Computed values

amorphous Ga-Zn mixed oxide with a molar Ga-to-Zn ratio of 1:5, O atom (bonded to 5 Zn at 1.95 to 2.21 Å), defect-free quenched configuration #3 by HSE06 on r2SCAN geometries (remark: such values missed their lab check; a learned potential made the glass) => ¹⁷O quadrupolar coupling constant C_Q 3.30 MHz
gaseous InCl(NEt2), name: chloro(diethylamido)indium by G0W0@ωB97X-D3(BJ)//ωB97X-D3(BJ) (remark: not checked against measurements) => binding energy of the occupied level numbered 19 from the HOMO, degenerate sets counted once 19.4 eV, binding energy of the occupied level numbered 20 from the HOMO, degenerate sets counted once 19.9 eV, binding energy of the occupied level numbered 21 from the HOMO, degenerate sets counted once 20.8 eV, binding energy of the occupied level numbered 22 from the HOMO, degenerate sets counted once 22.7 eV, binding energy of the occupied level numbered 23 from the HOMO, degenerate sets counted once 23.2 eV, binding energy of the occupied level numbered 24 from the HOMO, degenerate sets counted once 23.6 eV
amorphous InGaZnO4, O atom (bonded to 1 Ga and 3 Zn; 2.78 Å from the defect) at an O vacancy with one H 3.4 Å away (charge -1; as H on metal; the missing O was bonded to 3 In and 1 Ga; the metals nearest to the vacant site are Ga at 1.5 Å, Zn at 1.9 Å, Ga at 2.2 Å, Zn at 3.2 Å and Ga at 3.3 Å) by LAK on r2SCAN geometries (remark: such values missed their lab check; a learned potential made the glass; metals trap two of the electrons, and in HSE06 such forms are almost never as stable as charge +1) => ¹⁷O quadrupolar coupling constant C_Q -3.17 MHz
amorphous In-Ga mixed oxide with a molar In-to-Ga ratio of 2:1, O atom (bonded to 2 In and 1 Ga; 2.63 Å from the defect) at an O vacancy holding one H (charge -1; as H on metal; the missing O was bonded to 4 In; nearest metals In at 2.0 Å, In at 2.2 Å, In at 2.4 Å, In at 2.6 Å and Ga at 3.4 Å) by LAK on r2SCAN geometries (remark: such values missed their lab check; a learned potential made the glass; it may ionize in a larger cell; metals trap two of the electrons, and in HSE06 such forms are almost never as stable as charge +1; includes a lasting rearrangement of the glass) => ¹⁷O quadrupolar coupling constant C_Q 4.30 MHz
clean AlAs(110), reaction As(CH3)3(g) → As(CH3)2* + CH3* (dissociative adsorption; As(CH3)2 goes to the As atom and CH3 to the Al atom) at two bonded surface atoms (bare Al and bare As), 1.36 nm² cell by r2SCAN+rVV10 => As···As distance at the TS (bond formation) 3.27 Å, TS bond length of the new C-Al bond 2.05 Å, saddle-point distance R(As···C) of the bond broken in the reaction 2.84 Å
titanium silicide TiSi2 [Cmcm, no. 63], Fe-on-Ti substitution (Fe_{Ti}) by r2SCAN => Bader charge on Fe 0.27 e, local magnetic moment on Fe 2.39 μB, relaxation volume -2.7 Å³, d_min(Fe-Si) 2.52 Å
amorphous multicomponent oxide with In, Ga and Zn cations in a mole ratio of 5:1:6, O atom (bonded to 2 In and 2 Zn; 3.42 Å from the defect) at an O vacancy with one H 2.5 Å away (charge -1; as H on metal; the missing O was bonded to 2 In and 2 Zn; the metals nearest to the vacant site are In at 1.6 Å, In at 1.9 Å, In at 2.5 Å, Zn at 2.5 Å and Zn at 2.8 Å) by r2SCAN (remark: such values missed their lab check; a learned potential made the glass; it may ionize in a larger cell; metals trap two of the electrons, and in HSE06 such forms are almost never as stable as charge +1; includes a lasting rearrangement of the glass) => ¹⁷O quadrupolar coupling constant C_Q 3.81 MHz, η (EFG) 0.33
subsurface interstitial P under the Si-terminated PtSi(011) surface, axes b < a < c, 1.3 P atoms/nm², most stable site 2.37 to 4.73 Å deep by BEEF-vdW on rescaled rev-vdW-DF2 geometries (remark: the same calculation in rev-vdW-DF2 missed its lab check on pure metals; metastable, as a structure with a displaced host atom lies lower) => absorption energy of P relative to PH3(g) − 3/2 H2(g) (negative = exothermic) 2.94 eV, ΔE vs. P(ads) 3.17 eV
gaseous SiH(CF3), name: hydrido(trifluoromethyl)silicon by binary-encounter-Bethe (BEB) theory on G0W0 levels//ωB97X-D3(BJ) (remark: this method missed its lab check) => peak electron-impact TICS 8.59 Å²
H2O2 adsorbed on bare rutile SnO2(110), coverage 0.78 per nm², intact by RPBE-D3//r2SCAN+rVV10 (remark: depends on the slab's thickness; at best metastable, as a reacted form is lower in r2SCAN+rVV10) => adsorption energy, defined as E(adsorbate/surface) − E(surface) − E(free adsorbate) -1.19 eV
rutile TiO2 with 2 Ti replaced by W, plus 1 Ti vacancy, per 16 formula units, lowest arrangement found, stress-free, space group Fmmm, the ideal rutile cell's axes a ≤ b by LDA (remark: not checked against measurements; functionals disagree on whether it's polar; undoped rutile TiO2 comes out much too soft; includes local shifts around the defects) => P_ion (formal charges) 0.0 μC cm⁻²
amorphous In2O3, O atom (bonded to 3 In; 3.36 Å from the defect) at an O vacancy holding two H (charge +2; as one H on metal and a hydroxyl; the missing O was bonded to 3 In; nearest metals In at 2.2 Å, In at 2.3 Å, In at 2.4 Å, In at 3.2 Å and In at 3.2 Å) by r2SCAN (remark: such values missed their lab check; a learned potential made the glass) => ¹⁷O quadrupolar coupling constant C_Q 4.43 MHz, η (EFG) 0.35
H_i in a-Sn-Zn-O (Sn:Zn = 1:1), N = 155 atoms, sample 3, E_F − E_CBM = 0, with respect to ½H2 by HSE06 (relaxed in HSE06) (remark: a learned potential made the glass; the activation energy is too high, to judge by measurements on In-Ga-Zn oxides) => ΔE_f(min) + ΔE_m(long-range) for charge state +1 0.06 eV
corundum (Al2O3), Ga-on-Al substitution paired with a Hf-on-Al substitution (Ga_{Al}–Hf_{Al}), charge 0, spin 1/2, about C3 symmetry, nucleus: Al with 6 O at 1.84 to 1.99 Å, 3.37 Å from the atom with the most spin, mean of 3 alike by HSE06 (remark: this charge is never the stable one; the isotropic part lacks core polarization) => smallest-magnitude principal value of the ²⁷Al hyperfine tensor 3.59 MHz, principal ²⁷Al hyperfine coupling of second-largest magnitude 3.73 MHz, largest-magnitude principal component of A(²⁷Al) 5.02 MHz
amorphous In-Ga oxide (In:Ga = 1:5), O atom (neighbours Ga at 1.81 Å (which has 4 O), In at 2.15 Å (6 O), In at 2.15 Å (6 O)), defect-free, quenched sample 5, 1 eV broadening, energy scale calibrated to ZnO's measured peak by LAK with a full core hole on r2SCAN geometries (remark: not checked against measurements; a learned potential made the glass) => O K-edge absorption cross section at the 1st of 2 peaks 1.16 Mb, cross section at the 2nd of 2 maxima in the O K-edge NEXAFS 0.82 Mb
one O2 molecule on free-standing monolayer 1H-MoS2 with one Mo vacancy, in its physisorption well by r2SCAN+rVV10 (remark: the molecule can also react with the sheet) => largest sheet-atom displacement 0.01 Å, net spin magnetisation 2 μB
non-crystalline Al2O3 layer over a non-crystalline InGaZn4O7 underlayer, In atom (bonded to 4 O at 2.02 to 2.14 Å and 1 F at 2.10 Å; bonded to the added F; 2.7 Å into the amorphous InGaZn4O7 from the interface) at an O vacancy with added F (charge +1; 1.0 Å into the amorphous InGaZn4O7 from the interface) in a stack by HSE06 ΔSCF (remark: atoms' shifts narrowly missed their lab check; one small model of the interface; includes a wider rearrangement of the stack) => In 3d core-level shift (CLS) referenced to the same atom in the defect-free cell 0.43 eV
clean (2×2) adatom-reconstructed Si(111) surface, with rest atoms, after uptake of 3.9 Br atoms/nm², removal of one surface atom as SiBr2(g), 1.53 nm² supercell by HSE06//r2SCAN+rVV10 (remark: not checked against measurements; an upper bound) => removal energy at the easiest site found, with any ligands taken from the surface 3.96 eV
reaction (Cp)* → cyclo[CCHCHCHCH]* + H* on Mo/N-terminated β-Mo2N(001) by rev-vdW-DF2 (remark: this method missed its lab check) => E_a from the adsorbed reactant 0.61 eV
SiClF3 adsorbed on the Co/Si-terminated CoSi2(110) surface by r2SCAN+rVV10//rev-vdW-DF2 (remark: the same calculation in rev-vdW-DF2 missed its lab check) => energy of adsorption (negative = exothermic) -0.38 eV, ΔE_form (ref. HF(g), SiH4(g), HCl(g), H2(g)) -5.35 eV
polar orthorhombic (Pca21) ZrO2 with Ce on 6.25% of the cation sites, clamped to the polar phase's (111) plane at +1% biaxial strain, in its own lowest orientation, one quasi-random Zr30Ce2O64 cell by r2SCAN+rVV10 (remark: not checked against measurements) => pseudocubic short-axis length 5.111 Å, pseudocubic lattice parameter b_pc, with a_pc ≤ b_pc ≤ c_pc 5.129 Å, longest pseudocubic lattice constant 5.310 Å
a shorted capacitor of polar (Pca21) Hf0.5Zr0.5O2 (001) between N-ended TiN(111) electrodes, 8 cation planes thick, ordered alloy, rock-salt TiN strained to fit the film, abrupt single-domain model, polarization counted from cubic fluorite, with 1 O removed for each outermost cation at its top interface, polarized toward the top interface, at the interface that the polarization points away from by r2SCAN+rVV10 (remark: not checked against measurements; an electrode reconstructed) => areal density of O(film)–Ti(electrode) contacts 8.8 per nm², shortest distance from a film oxygen atom to an electrode titanium atom 1.94 Å, mean contact distance between the film's oxygen and the electrode's titanium atoms 2.19 Å, areal density of Hf(film)–Ti(electrode) contacts 5.0 per nm², shortest distance from a film hafnium atom to an electrode titanium atom 3.23 Å, mean contact distance between the film's hafnium and the electrode's titanium atoms 3.51 Å
regular Si atom (as a self-trapping site) near the interface of HfO2/SiO2 on Si(110), 0.9 Å into the amorphous SiO2 from interface 2, the first interface of SiO2 with HfO2, at a site bonded to 4 O by HISS (remark: one site in one model; shallow levels aren't counted) => Fermi-level-independent charge state within the band gap of Si 0.00 e
the aqueous reaction HCl + Ge(OH)(OGeOH) → GeCl(OH) + Ge(OH)2, undissociated molecules at 1 mol/L in pure water, no explicit solvent by LC-ωPBE-D3(BJ)/SMD//B3LYP-D4 (remark: checked against only a few measurements) => reaction free energy at 25 °C -39.5 kJ mol⁻¹
lone Nb adatom at a square-microfaceted A step on Ag(111) by transition-state theory on PBEsol with r2SCAN+rVV10's prefactor (remark: the same calculation in r2SCAN+rVV10 missed its lab check on barriers; the adatom is metastable, as it's lower once it enters or rearranges the surface) => step-down hop rate per path at 25 °C 0.049 s⁻¹, step-down hop rate per path at 100 °C 26 s⁻¹, step-down hop rate per path at 250 °C 33000 s⁻¹, step-down hop rate per path at 400 °C 1.7e+06 s⁻¹
gas-phase dissociation VCl3(OtBu)⁻ → VCl2(OtBu)⁻ + Cl by ωB97M-V//ωB97X-D3(BJ) (remark: not checked against measurements) => 0 K dissociation energy 4.30 eV
t-Hf0.5Zr0.5O2 (110) slab in vacuum (P42/nmc, 6 cation layers), hkl for a 3.6 × 3.6 × 5.2 Å cell, Hf/Zr planes alternating, 2 × (O → NH) per face per 26 Å² by HSE06 on r2SCAN+rVV10 geometries (remark: not checked against measurements; the bare film is only metastable; it may have no barrier to the lower form; sensitive to the arrangement of H; only metastable) => change in ionization potential relative to the bare film (from the bulk VBM, averaged over both surfaces) -2.20 eV
gas-phase oxidative addition of H2O to IrCl3 to form IrH(OH)Cl3 by transition-state theory with Eckart tunneling on CCSD(T)//ωB97X-D3(BJ) (remark: the same calculation in ωB97M-V missed its lab check on rates; may be far slower at low pressure; the pair may be trapped as a complex; strong spin-orbit coupling is left out; its basis overbinds saddles with such heavy atoms, so the barrier is probably too low) => log₁₀[k_∞(100 °C)/(cm³ molec⁻¹ s⁻¹)] -21.7, log₁₀[k_∞(200 °C)/(cm³ molec⁻¹ s⁻¹)] -20.0, log₁₀[k_∞(300 °C)/(cm³ molec⁻¹ s⁻¹)] -18.8, log₁₀[k_∞(400 °C)/(cm³ molec⁻¹ s⁻¹)] -17.9
the aqueous conversion of [Cu(C10H13N2O8)]⁻ (distorted octahedral, doublet, ligand bound by 2 amine N and 4 carboxyl O, protonated at carboxyl O) to [Cu(C10H13N2O8)(H2O)]⁻ (octahedral, doublet, ligand bound by 2 amine N and 3 carboxyl O, protonated at carboxyl O), balanced by liquid water; ligand, in any protonation state: ethylenediaminetetraacetate by ωB97M-V/SMD//B3LYP-D4 with no outer waters (remark: not checked against measurements) => standard-state Gibbs free energy change (25 °C) 10.8 kJ mol⁻¹
gas-phase abstraction reaction of ZrCl4 with GeH3 to give ZrCl3 and GeH3Cl by ωB97X-D3(BJ) => ΔS‡(298 K, 1 bar) relative to separated reactants on the doublet surface -137.4 J/(mol K), ZPE contribution to ΔH‡ relative to the separated reactants on the doublet surface 8.2 kJ mol⁻¹
amorphous multicomponent oxide with In, Ga and Zn cations in a mole ratio of 4:2:3, O atom (bonded to 2 In, 1 Ga and 1 Zn; 2.54 Å from the defect) at an O vacancy with one H 3.7 Å away (charge -1; as H on metal; the missing O was bonded to 1 In, 1 Ga and 2 Zn; the metals nearest to the vacant site are Zn at 1.6 Å, In at 2.0 Å, In at 2.2 Å, Zn at 2.3 Å and Ga at 3.0 Å) by HSE06 on r2SCAN geometries (remark: such values missed their lab check; a learned potential made the glass; it may ionize in a larger cell; metals trap two of the electrons, and in HSE06 such forms are almost never as stable as charge +1) => ¹⁷O quadrupolar coupling constant C_Q 2.62 MHz
Pd2Al3 intermetallic [P-3m1, no. 164], D513, (10-11) plane sheared toward [-12-10], other stresses relaxed by r2SCAN (remark: the indices depend on the axes' setting, which may be turned 180° about c from the usual one; past the first instability in r2SCAN) => frequency of the softest non-translational phonon mode in a small supercell under 24.5% shear strain (negative values denote imaginary modes) -0.81 THz